First-principles data

Compound & Space group & Method & Computed band gap [eV] \\
\hline
Sc$_2$Al$_3$SiGe & P$\bar{1}$, no. 2 & PBEsol & 0.0 \\